DFT results

We ran r²SCAN on Rb2YbP2O7 (#15) and found that its formation energy from the elements is -2.69 eV atom⁻¹.